MnFe2Co3 in P4/mmm, +1.2% biaxial strain in the (110) plane
functional: PBEsol
remark: without LO-TO splitting
highest optical phonon frequency at Γ: 296 cm⁻¹

Cs2RbRhF6 in R-3, rhombohedral, applied [11-20]–[0001] shear of +0.75%
functional: r2SCAN
remark: without LO-TO splitting
highest optical phonon frequency at Γ: 542 cm⁻¹